First-principles data

compound & space group & system & method & remark & result & expt. \\
\hline
orthorhombic MgSiN$_2$(010) surface & - & 16.2 Å thick & vdW-DF2 & - & IP 5.64 eV & - \\
Y$_2$OTe$_2$ & #187 & - & HSE06@PBE & - & calculated minimum direct band gap 1.602 eV & - \\
Pt$_2$CoNiGa$_3$Al$_3$ & #6 & - & PBE & - & formation energy per atom -0.61 eV per atom & - \\
Fe$_2$RhCo & #225 & - & PBEsol & - & DOS within ~0.2 eV of E$_F$ 0.897 states/eV per atom; average Fermi velocity 2.953 10⁵ m/s; spin polarization ratio near the Fermi energy -69.22 %; Voigt–Reuss–Hill shear modulus 79.37 GPa; Young's modulus (Voigt–Reuss–Hill average) 212.5 GPa; elastic stiffness constant C$_{11}$ 274.9 GPa & - \\
WC-type NbN(11$\bar{2}$0) surface & #187 & 5.9 Å thick & PBEsol & - & workfunction 4.05 eV & NbN (phase not stated): work function = 3.92 eV \\
Ta$_3$NbS$_8$ & #164 & nanosheet, 2L & r²SCAN+D3(BJ) & - & workfunction 5.27 eV & - \\
W$_2$Mo$_2$Se$_7$Te & #156 & - & HSE06@PBE & - & calculated largest spacing between adjacent energy levels near the Fermi level 1.059 eV; calculated energy separation between the highest filled and lowest empty states 1.059 eV & - \\
TiWAl$_6$ & #123 & substitutional Sc impurity at the Ti site (Sc$_\text{Ti}$), 1 of 4 replaced & PBE & - & substitution energy 0.27 eV & - \\
zinc-blende SiGe & - & neutral interstitial H atom (H$_\text{i}$), 54-site supercell, μ_Ge at the Ge-rich limit & MACE-MPA-0 (machine-learned potential) & - & E$_f$ 0.95 eV & - \\
YPaO$_4$(110) surface & #141 & 5.7 Å thick & r²SCAN0 & - & IP 6.04 eV & - \\
β-PbF$_2$(111) surface & - & 6.9 Å thick & LDA & - & CBM depth below vacuum 2.61 eV & - \\
CuSe2 & Pnnm & (100) surface, 10.0 Å film & r²SCAN+rVV10 & - & DOS within ~0.2 eV of E$_F$ 0.560 states/eV per atom & - \\
L12 TiPd$_3$ & - & substitutional Zr impurity at the Ti site (Zr$_\text{Ti}$), 1 of 8 replaced & PET-OMat-S (machine-learned potential) & - & substitution energy -0.63 eV & - \\
TaNbP$_2$ & #7 & - & r2SCAN & - & formation energy per atom -1.07 eV per atom & - \\
MgHgS$_2$ & #160 & substitutional As impurity at the S site (As$_\text{S}$) (next to 1 Hg and 3 Mg), 1 of 14 replaced & r2SCAN & doubtful: it includes the strain energy of another functional's geometry & substitution energy 3.01 eV & - \\
WS2 & - & neutral W-on-S antisite in a sheet, 36-atom cell & PBE & doubtful & CBM depth below vacuum 4.50 eV & - \\